low-cristobalite SiO2(101) covered with OCH3 at an areal density of 4.9 nm⁻², N atom (in NH2; bonded to 2 H, and to C of the surface; accepting an H bond from O, donating an H bond to O) of reacted NH3 (split into CH5N (with CH3 from the slab, with no bond to the surface) and H (on O)), coverage 0.61 per nm² | HSE06 ΔSCF on r2SCAN+rVV10 geometries (remark: its lab check passed, but had no case like this; other products may be lower) | E_B(N 1s) (adsorbate-free surface E_vac = 0, calibrated to one experimental line): 404.42 eV
4H-SiC (P63mc), B on Si's site next to Be on Si's site, 4H polytype, charge 0, spin 1/2, on the hexagonal site of Si and the hexagonal site of Si, about C1 symmetry, nucleus: Si with 4 C at 1.86 to 1.93 Å, 1.86 Å from the atom with the most spin | r2SCAN on HSE06 geometries (remark: the cell is far too small for this state; the isotropic part lacks core polarization) | Si-29 contact hyperfine constant: 8.33 MHz | axial component b of the ²⁹Si hyperfine tensor (A∥ = a + 2b): -0.70 MHz
bare α-Al2O3(1-102), etch step Cl2(g) → Cl (on 1 Al) + Cl (on 1 O) (Cl2 breaking its Cl-Cl bond), 1.22 nm² cell | r2SCAN+rVV10 | change in the slab's outward dipole per simulation cell from the unreacted surface to the products before desorption: -0.41 e Å
a free-standing (101) film of 6 cation layers cut from anatase (I41/amd) TiO2, 2×1 cell, bare, doped with 1 Ge for Ti per 39 Å² cell, dopants in the middle layers | r2SCAN+rVV10 (remark: not checked against measurements) | solution energy (taking up rutile GeO2 and giving off rutile TiO2): 0.375 eV per Ge | magnitude of the dopant-induced change in the vacuum potential step across the slab: 0.02 eV
Ni(111) with adsorbed CH3N(C)CH2C(CH3)O | rev-vdW-DF2 | q_ads (Bader): -0.68 e | ΔWF on adsorption, 0.85 nm² per adsorbate: -1.36 eV | highest harmonic wavenumber of the adsorbate: 3043 cm^-1
SiH3N(CH3)2* → SiH2N(CH3)2* + H* on Si-terminated tetragonal MoSi2(112) with 16.9 preadsorbed Si atoms/nm², 1.24 nm² cell | optB88-vdW//rev-vdW-DF2 (remark: the same calculation in rev-vdW-DF2 missed its lab check on clean surfaces' barriers; the layer has a lower arrangement that the search missed; the surface itself rearranges; the layer rearranges into a lower form than its reference; it binds differently on the clean surface) | transition-state destabilisation relative to the clean surface, both energies referenced to the gas (positive = less stable): 0.59 eV
reaction CH* → C* + H* on Al/Cu-terminated θ-CuAl2(101) | harmonic transition-state theory on rev-vdW-DF2 (remark: this method missed its lab check on barriers; the surface itself rearranges) | log10 k_b (s⁻¹ per site, unit coverages) at 300 °C: 4.6
GaAs(110), with one OH on each top Ga and one H on each top As, band of the bend of OH bonded to Ga (the lower in wavenumber of 2 such; 2 modes per cell) at the reacting site after the step O-H* + MoO2Cl2 → O-MoO2Cl* + HCl, 1.4 nm² cell | rev-vdW-DF2 (remark: not checked against measurements; the product may have lower forms) | IR intensity per cell from the dynamic dipole normal to the surface: 5.7 km/mol
gaseous BMe(NH2)2, name: diamino(methyl)borane | binary-encounter-Bethe (BEB) theory on G0W0 levels//ωB97X-D3(BJ) (remark: not checked against measurements) | electron-impact TICS at 10 eV: 0.0739 Å² | electron-impact TICS at 12 eV: 0.424 Å² | electron-impact TICS at 15 eV: 1.50 Å² | electron-impact TICS at 20 eV: 3.82 Å² | electron-impact TICS at 30 eV: 7.28 Å² | electron-impact TICS at 50 eV: 10.2 Å²
a-TeO2, reaction Te-O + NH3 → Te-NH2 + H-O of one molecule with one Te-O bond, at one 1.99 Å bond picked as typical, with the attacked Te bonded to 4 O, and the leaving O to 2 Te at an angle of 126° to the bond | PBE0-D3(BJ) on r2SCAN+rVV10 geometries (remark: a learned potential made the glass) | computed zone-centre energy gap of the cell prior to the molecule's arrival: 4.59 eV | computed Γ–Γ gap of the periodic cell at the reactant-complex geometry: 4.48 eV | computed E_g (supercell, Γ, product state): 4.61 eV
bare β-Si3N4(0001), reaction SiH(NMe2)3 → SiH(NMe2)2* + NMe2* (dissociative adsorption), 1.50 nm² cell | r2SCAN+rVV10 | Si-N distance at the transition state (a bond that the reaction forms, shorter of two): 1.74 Å | Si-N distance at the transition state (a bond that the reaction forms, longer of two): 1.85 Å | saddle-point distance R(Si···N) of the bond broken in the reaction: 2.86 Å
clean Pd(111) single-crystal surface, ordered monolayer of the phosphonic acid C12H27O3P (R-PO(OH)2 → RPO3H* + ½ H2, R = dodecyl), 5.09 molecules per nm², 1 per cell | rev-vdW-DF2 (remark: not checked against measurements; r2SCAN+rVV10's magnetism here may be an artefact) | energy of reaction per attached molecule starting from the unfunctionalised substrate and the gas (negative if downhill): -1.73 eV | reaction energy per unit area relative to the uncoated surface and gas-phase molecules (negative = favorable): -8.8 eV/nm² | Φ_bare: 5.61 eV
the reaction Al(CH3)2Cl* → Al(CH3)Cl* + CH3* on Al/Ni-terminated NiAl(110) precovered with 1.2 iPr-amd per nm², 1.64 nm² cell, iPr-amd: N,N'-diisopropylacetamidinate | RPBE//rev-vdW-DF2 (remark: the barrier may be too high, as the path starts above the reactants' lowest state; the saddle has no imaginary mode on a rigid slab; the reactant is unbound in this method, so this means little) | intrinsic activation energy of the surface step, from the adsorbed reactant: 0.48 eV
gaseous WF2(OH), name: difluoro(hydroxo)tungsten | binary-encounter-Bethe (BEB) theory on G0W0 levels//ωB97X-D3(BJ) (remark: not checked against measurements; a ground state's spin is unsure) | maximum total ionisation cross section by electron impact: 9.65 Å² | electron energy at the ionization cross section maximum: 93 eV
MgCp2 on bare W(110), coverage 0.88 per nm², intact | vdW-DF2 (remark: the same calculation in r2SCAN+rVV10 missed its lab check; partly dissociated, with a bond stretched by over 18%) | adsorbate binding energy E_b (more negative = stronger binding): -0.65 eV
Rh(C2H4)2Cp adsorbed on Rh(211) precovered with 7.3 CO per nm², 1.78 nm² cell | rev-vdW-DF2 | q_ads (Bader): 0.30 e | adsorbate-induced work function change: -0.91 eV | highest harmonic wavenumber of the adsorbate: 3148 cm^-1
Ti2AlC (No. 194), migration of the He interstitial | RPBE on rescaled r2SCAN geometries (remark: not checked against measurements) | migration energy E_m within the (001) plane excluding ZPE: 0.41 eV | diffusion barrier in the (001) plane with r2SCAN zero-point correction: 0.41 eV
HfO2 (amorphous, surface OH: 6.7 nm⁻²), band of the O-H stretch of hydrogen-bonded OH bonded to two Hf (one mode per cell) at the reacting site before the step O-H* + MoO2Cl2 → O-MoO2Cl* + HCl, 1.2 nm² cell | r2SCAN+rVV10 (remark: one small patch, and a learned potential made the glass) | mean length of the bonds involved in the stretch: 0.978 Å | axial component of the bond's Cartesian interatomic force constant: 43.0 eV/Å² | H···O hydrogen-bond length: 2.18 Å
SiO2/4H-SiC structure (polar faces) after nitridation, Si atom (bonded to 4 O at 1.61 to 1.75 Å; 2.5 Å from the defect's centre; 4.6 Å into the amorphous SiO2 from the interface at the Si face (0001) of 4H-SiC) at an O vacancy (charge +1; spin moment 1 μB; 5.4 Å into the amorphous SiO2 from the interface at the C face (000-1) of 4H-SiC) in a stack | HSE06 ΔSCF (remark: atoms' shifts narrowly missed their lab check; one small model of the interface; the mean of any spin-split line; the carrier is trapped on other atoms nearby; the frozen core made Si's shifts 12% too large in test molecules; not converged with the cell's size) | Si 2p binding energy shift with respect to the same atom without the defect: 1.38 eV
reaction Ti(N(CH3)2)2Cl2* → Ti(CH3NCH2)(N(CH3)2)Cl2* + H* on Al-terminated Al3Ti(110) precovered with 7.1 CH3 per nm², 1.4 nm² cell | harmonic transition-state theory on rev-vdW-DF2 (remark: this method missed its lab check on clean surfaces' barriers; an adsorbed state may be short-lived; the layer has a lower arrangement that the search missed; the program warned about an electronic state; the search may have missed a lower arrangement of the layer; the layer is metastable; may be too fast, as any rise to the separated fragments isn't counted) | log10 k_fwd (s⁻¹) at 200 °C: -6.4 | log10 k_fwd (s⁻¹) at 300 °C: -3.2 | log10 k_fwd (s⁻¹) at 400 °C: -0.9
amorphous In-Ga oxide (In:Ga = 1:5), O atom (bonded to 1 In and 2 Ga; 3.04 Å from the defect) at interstitial H (charge +1; as a hydroxyl; nearest metals Ga at 2.5 Å, Ga at 2.6 Å, In at 2.8 Å, Ga at 2.8 Å and In at 2.9 Å) | r2SCAN (remark: such values missed their lab check; a learned potential made the glass) | electric quadrupole coupling constant C_Q of the O-17 nucleus: 4.42 MHz | EFG tensor asymmetry: 0.74
amorphous In-Ga-Zn oxide (In:Ga:Zn = 10:1:1), In atom (bonded to 5 O; to 6 O without the defect; 2.39 Å from the defect) at an O vacancy (charge +2; the missing O was bonded to 4 In; nearest metals In at 2.1 Å, In at 2.4 Å, In at 2.4 Å, In at 2.7 Å and In at 3.6 Å) | r2SCAN (remark: not checked against measurements; a learned potential made the glass; without the cell's charged background, about 0.2 eV higher per unit of positive charge; with the core hole its sign may differ) | initial-state contribution to the In 1s binding energy shift from the average over In atoms in the defect-free film: 0.17 eV | defect-induced initial-state shift in the In 1s binding energy of the same atom: 0.32 eV
AbBcBbA BcCaCcB to AbBcBbA CaAbAaC sliding transition of a parallel WSi2N4 bilayer, under a vertical pressure of 2 GPa, sites lettered from the bottom, anions in capitals | optB86b-vdW (remark: not checked against measurements) | a (fixed at the monolayer value): 2.908 Å | change in the potential step ΔV = V(vacuum above) − V(vacuum below): -412.6 mV | switchable 2D polarization (half the absolute change in out-of-plane dipole moment per unit area): 1.826 pC/m | peak shear stress between the layers: 774 MPa | monolayer C11^2D: 559.0 N/m | monolayer C12^2D: 156.9 N/m
monoclinic ZrO2 (P21/c), Fe on Zr's site, charge -2, spin 2, about C1 symmetry, nucleus: Fe with 6 O at 2.09 to 2.34 Å, part of the defect and with the most spin | PBEsol on HSE06 geometries | ∫(ρ↑ − ρ↓) dV over the atom's Voronoi cell: 3.619 electrons
[Ru(NH3)3(H2O)4]⁴⁺ ion in water, capped trigonal prismatic, singlet | B3LYP-D4/C-PCM with no outer waters | highest ν_harm: 3767 cm^-1
transition state for conversion of Rh(CH2CHCH2)(CO)2 and HBr into RhBr(CO)2 and CH3CHCH2 by homogeneous vapor-phase protonolysis, singlet path | ωB97X-D3(BJ) | imaginary frequency ν‡ (absolute value): 1044 cm^-1 | Rh–H distance for the extra bond between the two reactants: 1.78 Å | Rh-H Mayer bond order (extra bond between the reactants): 0.26 | sum of Hirshfeld atomic charges Σq over the fragment from reactant 1: 0.23 e
Sc_S point defect in suspended monolayer 2H-WS2 | rev-vdW-DF2 (remark: a lower bound, as the guest's own compounds aren't counted; not checked against measurements) | E_form (neutral, W-rich, hcp Sc reservoir): 1.09 eV | E_form (neutral, S-rich, hcp Sc reservoir): 2.33 eV
a-GeS2, one HF molecule | rev-vdW-DF2 on r2SCAN+rVV10 geometries (remark: not checked against measurements; a learned potential made the glass) | 5-cell median of the bottleneck energy on the easiest permeation path through the glass, relative to the permeant in vacuum: -0.02 eV | median diffusion barrier over 5 cells (highest point on the lowest-barrier path through the glass, relative to the lowest-energy site): 0.41 eV
hafnium(IV) silicate (HfSiO4) (No. 141), F-Al pair (F(O)–Al(Si)), charge +1, spin 1/2, about C1 symmetry, nucleus: O with 1 Si at 1.63 Å and 2 Hf at 2.13 to 2.27 Å, 2.77 Å from the atom with the most spin | HSE06 | ¹⁷O principal hyperfine coupling constant (smallest in magnitude): 0.84 MHz | ¹⁷O A-tensor eigenvalue of intermediate magnitude: 1.00 MHz | ¹⁷O principal hyperfine coupling constant (largest in magnitude): -13.6 MHz | A_iso^core(¹⁷O): 3.81 MHz
ordered AlSb0.5As0.5 (No. 115), Na replacing Al, an ordered alloy | r2SCAN+rVV10 (remark: this charge state isn't settled) | net atomic charge of Na from Bader analysis, defect charge state +1: 0.81 e
SiO2/Si3N4, N atom (bonded to 2 Si at 1.67 to 1.73 Å and 1 Al at 1.85 Å; bonded to the added Al; 2.9 Å into the amorphous Si3N4 from the interface) at a Si dangling bond (backed by three N) with Al in place of the Si (charge -3; spin moment 1 μB; 2.1 Å into the amorphous Si3N4 from the interface) in a stack | PBEsol ΔSCF on HSE06 geometries (remark: atoms' shifts narrowly missed their lab check; one small model of the interface) | initial-state contribution to the N 1s core-level shift relative to the mean line position inside defect-free amorphous Si3N4: -2.67 eV | N 1s CLS, screening part (ref. mean line inside defect-free a-Si3N4): 0.01 eV
a-TiSi2O6, one Ne atom | rev-vdW-DF2 on r2SCAN+rVV10 geometries (remark: not checked against measurements; a learned potential made the glass; in some cells counted from a lower form of the glass) | median diffusion barrier over 5 cells (highest point on the lowest-barrier path through the glass, relative to the lowest-energy site): 0.64 eV